DFT-PBE run on hexagonal Ba₆PNBi₂ in P6̄m2, 2 + 2 superlattice finished: ΔE_f = -0.8 eV atom⁻¹
PET-OMat-S (machine-learned potential) run on trigonal AuNiPdGe in P3m1 finished: ΔE_f = 0.0 eV atom⁻¹
SevenNet-0 (machine-learned potential) run on trigonal In₂Al₂PNSb₂ in P3m1, 2 + 2 superlattice finished: ΔE_f = -0.1 eV atom⁻¹
DFT-PBEsol run on MgZnCd2O4 in P-4m2, 2 + 2 superlattice finished: ΔE_f = -1.5 eV atom⁻¹
DFT-r2SCAN run on tetragonal HfCo₂Si in P4/mmm (remark: doubtful: it includes the strain energy of another functional's geometry) finished: ΔE_f = -0.3 eV atom⁻¹
MACE-MPA-0 (machine-learned potential) run on PdFeCoNi in Pmmm finished: ΔE_f = 0.0 eV atom⁻¹
DFT-PBE run on trigonal NbMoSSeTe₂ in P3m1, 2 + 2 superlattice (remark: doubtful: it includes the strain energy of another functional's geometry) finished: ΔE_f = -0.6 eV atom⁻¹
rev-vdW-DF2 run on orthorhombic TiMo₂RuC₂ in Imm2 (remark: doubtful: it includes the strain energy of another functional's geometry) finished: ΔE_f = -0.2 eV atom⁻¹
PET-MAD-S 1.6 (machine-learned potential) run on trigonal ordered In₀.₅Ga₀.₅Sb in P3m1, 1 + 1 superlattice finished: ΔE_f = -0.2 eV atom⁻¹
MACE-MPA-0 (machine-learned potential) run on triclinic NiRuGeSi in P1, 2 + 2 superlattice finished: ΔE_f = -0.4 eV atom⁻¹
DFT-PBE run on monoclinic Pd₄SnPbGe₂ in Pm, 1 + 1 superlattice (remark: doubtful: it includes the strain energy of another functional's geometry) finished: ΔE_f = -0.4 eV atom⁻¹
PET-MAD-S 1.6 (machine-learned potential) run on A15 Mo₃Ir finished: ΔE_f = -0.1 eV atom⁻¹
DFT-PBE run on Pb3CdSe2S2 in R3m, 2 + 2 superlattice (remark: doubtful: it includes the strain energy of another functional's geometry) finished: ΔE_f = -0.5 eV atom⁻¹
DFT-PBE run on tetragonal CsSnClBr₂ in P4/mmm finished: ΔE_f = -1.4 eV atom⁻¹
DFT-r2SCAN run on monoclinic ordered NiSi₀.₂₅Ge₀.₇₅ in Pm finished: ΔE_f = -0.3 eV atom⁻¹
DFT-PBEsol run on GaAlBi2 in P3m1 finished: ΔE_f = 0.1 eV atom⁻¹
SevenNet-0 (machine-learned potential) run on orthorhombic YTiC₄ in Pmmm finished: ΔE_f = 0.0 eV atom⁻¹
DFT-PBEsol run on monoclinic ZnSiO₃ (zinc metasilicate) in C2/m (remark: doubtful: it includes the strain energy of another functional's geometry) finished: ΔE_f = -2.1 eV atom⁻¹ [expt.: ZnSiO3 (phase not stated): formation enthalpy -1260 kJ/mol (298 K)]
DFT-PBEsol run on monoclinic HfZrTi₂Ge₄ in P2/m, 2 + 2 superlattice finished: ΔE_f = -0.6 eV atom⁻¹
PET-OMAD-S (machine-learned potential) run on Ti6AlInC2 in P4/mmm, 1 + 1 superlattice finished: ΔE_f = -0.6 eV atom⁻¹
DFT-PBEsol run on YCu2SiGe in I4mm finished: ΔE_f = -0.6 eV atom⁻¹
rev-vdW-DF2 run on Bi2SeTe2, sheet finished: ΔE_f = -0.2 eV atom⁻¹
LAK run on cubic perovskite SZO (remark: doubtful: it includes the strain energy of another functional's geometry) finished: ΔE_f = -3.6 eV atom⁻¹ [expt.: SrZrO3 (Pnma): formation enthalpy -1767.3 kJ/mol (298 K)]
DFT-PBE run on trigonal ScInO₃ in P3m1, 3 + 3 superlattice (remark: doubtful: it includes the strain energy of another functional's geometry) finished: ΔE_f = -2.4 eV atom⁻¹